Simulation summary

1. Cd7HgSe7Te [P3m1], Ga substituting for Cd (site 4 of 7), 14.3% Ga: r2SCAN meta-GGA calculated energy gap between occupied and unoccupied states 0.000 eV
2. orthorhombic TiCo [Immm, orthorhombic]: r2SCAN meta-GGA mean atomic volume 13.0 A^3/atom
3. monoclinic ordered In0.5Ga0.5As0.75Sb0.25(0 1 0) surface [Cm, monoclinic], 4.2 Å thick: r2SCAN meta-GGA VBM depth below vacuum 5.34 eV
4. orthorhombic FePt3Cu2(0 1 0) surface [Cmmm, orthorhombic], 11.7 Å thick: HSE06 hybrid DFT calculated E_gap 0.00 eV
5. WV3SeTe7 [R3m]: PBEsol+DMFT largest persistent d-electron local moment in the paramagnet 0.771 Bohr magnetons, highest instantaneous on-site magnetic moment of the d electrons 1.999 Bohr magnetons
6. tetragonal V2Ir3Al [P4/mmm, tetragonal], Zn replacing Al (Zn_Al), 1 out of 4: DFT (PBEsol) energy of substitution 1.24 eV
7. InAlPSb [R3m], (11-20) surface, 6.3 Å film: HSE06 hybrid DFT calculated direct gap E_g,dir 0.860 eV
8. monoclinic HfZrSnS2Se4 [Cm, monoclinic]: rev-vdW-DF2 mean atomic volume 24.4 A^3/atom